| Crystal | Space group | System | Theory | Result |
|---|---|---|---|---|
| PtNi2Cu3 | Cm | (010) surface, 5.2 Å film | vdW-DF-C09 | density of states N(E) averaged over approximately EF ± 0.2 eV 1.159 states/eV per atom; spin polarization near the Fermi level -58.52 %; largest local spin magnetic moment μ_spin 0.617 Bohr magnetons |
| Ti3MoIr(001) slab | Cmcm | 8.8 Å slab | MS0 | density of states N(E) averaged over approximately EF ± 0.2 eV 0.865 states/eV per atom |